β-BaZn2P2 by HSEsol => theoretical smallest direct gap 0.78 eV, theoretical electronic band gap Eg with SOC included 0.33 eV, mass density 5.29 g/cc, E_hull (compound itself excluded from the hull) 26 meV per atom
Mn2Co4SiAs (space group I41/amd), (110) surface by r2SCAN => workfunction 4.51 eV
Nb3MnP4 (space group P63/mmc) by r²SCAN+rVV10 => max. atomic moment 3.80 Bohr magnetons, saturation magnetic polarisation Js 0.00 T, absolute DOS spin polarization at EF 0.00 %, FM stabilisation energy against the most favourable competing order -80 meV per magnetic atom
Mn2Ga6P (space group Cmm2) by r2SCAN => net spin moment 0.01 μB per atom
BiGaO3 (space group R3c, rhombohedral) by r²SCAN, harmonic => lowest Γ-point optical phonon frequency (r2SCAN, negative if imaginary) 81 1/cm, r2SCAN wavenumber of the highest optical mode at Γ excluding the non-analytical term 690 1/cm, lowest r2SCAN phonon frequency at zone-boundary points q = G/2 (negative if imaginary) 53 1/cm, largest-magnitude imaginary frequency in the r2SCAN phonon spectrum (shown as negative, 0 if none) 0 1/cm, highest lattice vibrational frequency from the r2SCAN meta-GGA 690 1/cm, r²SCAN mean phonon frequency 306 1/cm
Co3In2P4 (space group Pmc21, orthorhombic) by r²SCAN+rVV10 => theoretical Eg 0.00 eV
MgMn5Ti(PO4)6 (space group P1) by r²SCAN+U => mass density 3.33 g/cc, E_hull (compound itself excluded from the hull) 43 meV per atom
copper(II) arsenate (space group P-1, triclinic) by r²SCAN+rVV10 => E_f -1.12 eV per atom [expt.: Cu3(AsO4)2 (P21/c): formation enthalpy = -1522.6 kJ/mol (298 K)]